Simulation summary

Cd3S2Se in No. 156, neutral V(S) defect (site 2 of 2), cell size N_atoms = 24; DFT (PBE); mean outward shift of the defect site's first shell of neighbours: -0.116 Å; largest shift of a host atom: 0.746 Å
Lu2CdS4 in No. 227, neutral V(Lu) defect, cell size N_atoms = 28; DFT-LDA; mean outward shift of the defect site's first shell of neighbours: 0.018 Å; largest shift of a host atom: 0.162 Å
Hf2SSeTe2 in No. 8, neutral V(S) defect (site 1 of 2), cell size N_atoms = 24; PBE+D3(BJ); mean outward shift of the defect site's first shell of neighbours: 0.053 Å; largest shift of a host atom: 0.082 Å
SnSi2O6 in C2/c, neutral Sn vacancy, 36-atom cell; DFT (PBEsol); mean outward shift of the defect site's first shell of neighbours: 0.038 Å; largest shift of a host atom: 0.513 Å
GaAl5N6 in No. 8, neutral V(N) defect (site 6 of 6), cell size N_atoms = 36; DFT (PBE); mean outward shift of the defect site's first shell of neighbours: -0.021 Å; largest shift of a host atom: 0.103 Å
Mg6ZnS7 in R-3m, neutral S vacancy (site 3 of 4), 42-atom cell; DFT (PBE); mean outward shift of the defect site's first shell of neighbours: -0.083 Å; largest shift of a host atom: 0.084 Å
HfNbCN in P4/mmm, neutral Nb-on-Hf antisite, 32-atom cell; DFT (PBE); mean outward shift of the defect site's first shell of neighbours: 0.011 Å; largest shift of a host atom: 0.029 Å
In4SbAs3 in No. 215, neutral V(Sb) defect, cell size N_atoms = 32; DFT (PBEsol); mean outward shift of the defect site's first shell of neighbours: -0.395 Å; largest shift of a host atom: 0.395 Å
cubic perovskite BaNbO3, neutral V(Ba) defect, cell size N_atoms = 40; DFT (PBEsol); mean outward shift of the defect site's first shell of neighbours: 0.038 Å; largest shift of a host atom: 0.041 Å
Li2MnV3O8 in No. 146, neutral v(O) defect (next to 1 Mn and 3 V), cell size N_atoms = 28; DFT (PBE); mean outward shift of the defect site's first shell of neighbours: -0.020 Å; largest shift of a host atom: 0.088 Å
CaMgNi4 in F-43m, neutral Ni-on-Mg antisite, 24-atom cell; DFT (PBEsol); mean outward shift of the defect site's first shell of neighbours: -0.034 Å; largest shift of a host atom: 0.089 Å
Al3GaN4 in No. 221, neutral V(Al) defect, cell size N_atoms = 32; DFT (PBEsol); mean outward shift of the defect site's first shell of neighbours: 0.115 Å; largest shift of a host atom: 0.126 Å
Hf2PtNiGe2 in P-4m2, neutral Ni vacancy, 24-atom cell; r2SCAN meta-GGA; mean outward shift of the defect site's first shell of neighbours: -0.061 Å; largest shift of a host atom: 0.168 Å
hexagonal molybdenum ditelluride, neutral Mo(Te) defect, biaxial ε∥ = +2% on (0001), 24 atoms/cell; rev-vdW-DF2; mean outward shift of the defect site's first shell of neighbours: -0.140 Å; largest shift of a host atom: 0.143 Å
Sn2Si3Ge5 in No. 8, neutral Ge(Si) defect (site 2 of 3), cell size N_atoms = 30; DFT (PBE); mean outward shift of the defect site's first shell of neighbours: 0.051 Å; largest shift of a host atom: 0.053 Å
InGa5N6 in No. 156, neutral V(N) defect (site 1 of 6), cell size N_atoms = 36; DFT (PBE); mean outward shift of the defect site's first shell of neighbours: -0.039 Å; largest shift of a host atom: 0.093 Å
GaAlN2 in P3m1, neutral Al vacancy (site 2 of 3), 48-atom cell; DFT (PBE); mean outward shift of the defect site's first shell of neighbours: 0.239 Å; largest shift of a host atom: 0.240 Å
GaAlSbAs in R3m, neutral Al-on-Ga antisite, 28-atom cell; r2SCAN meta-GGA; mean outward shift of the defect site's first shell of neighbours: 0.008 Å; largest shift of a host atom: 0.021 Å
L12 YPt3 in No. 221, neutral Pt(Y) defect, cell size N_atoms = 32; DFT (PBEsol); mean outward shift of the defect site's first shell of neighbours: -0.059 Å; largest shift of a host atom: 0.059 Å
TiTaSi4 in No. 38, neutral V(Si) defect (site 2 of 4), cell size N_atoms = 30; r2SCAN meta-GGA; mean outward shift of the defect site's first shell of neighbours: -0.059 Å; largest shift of a host atom: 0.279 Å
RuRhGa2 in No. 225, neutral V(Ru) defect, cell size N_atoms = 32; DFT (PBEsol); mean outward shift of the defect site's first shell of neighbours: -0.033 Å; largest shift of a host atom: 0.033 Å
AlGa2P3 in No. 119, neutral V(P) defect (next to 4 Ga), cell size N_atoms = 30; DFT (PBEsol); mean outward shift of the defect site's first shell of neighbours: -0.229 Å; largest shift of a host atom: 0.264 Å
HfPtSi in Pnma, neutral Si-on-Hf antisite, 24-atom cell; DFT (PBE); mean outward shift of the defect site's first shell of neighbours: -0.003 Å; largest shift of a host atom: 0.196 Å
Sn3C2Ge in No. 119, neutral V(Sn) defect (2-fold site), cell size N_atoms = 30; DFT-LDA; mean outward shift of the defect site's first shell of neighbours: -0.517 Å; largest shift of a host atom: 0.993 Å
TaWMo4P6 in Pmm2, neutral P vacancy (site 3 of 4), 24-atom cell; DFT (PBEsol); mean outward shift of the defect site's first shell of neighbours: 0.000 Å; largest shift of a host atom: 0.083 Å
V2NbN3 in No. 187, neutral v(N) defect (next to 3 Nb and 3 V), cell size N_atoms = 24; DFT (PBE); mean outward shift of the defect site's first shell of neighbours: 0.023 Å; largest shift of a host atom: 0.062 Å
Ga5PAs2Sb2 in Cm, neutral Ga vacancy (site 2 of 5), 30-atom cell; DFT (PBEsol); mean outward shift of the defect site's first shell of neighbours: -0.487 Å; largest shift of a host atom: 2.020 Å
Mg2AlIn in No. 10, neutral Al(Mg) defect (next to 4 Al, 2 In and 6 Mg), cell size N_atoms = 32; DFT (PBEsol); mean outward shift of the defect site's first shell of neighbours: -0.039 Å; largest shift of a host atom: 0.079 Å
Hf2Ge in No. 140, neutral V(Ge) defect, biaxial ε∥ = -2% on (001), 24 atoms/cell; DFT (PBE); mean outward shift of the defect site's first shell of neighbours: -0.029 Å; largest shift of a host atom: 0.045 Å
Na3ClI2 in No. 164, neutral V(Na) defect (next to 3 Cl and 3 I), cell size N_atoms = 24; DFT (PBE); mean outward shift of the defect site's first shell of neighbours: 0.078 Å; largest shift of a host atom: 0.232 Å
CsKNiF6 in No. 216, neutral V(K) defect, cell size N_atoms = 36; DFT (PBEsol); mean outward shift of the defect site's first shell of neighbours: 0.151 Å; largest shift of a host atom: 0.165 Å
FeB-type TiSi in Pnma, neutral Ti vacancy, 32-atom cell; DFT (PBEsol); mean outward shift of the defect site's first shell of neighbours: -0.095 Å; largest shift of a host atom: 0.135 Å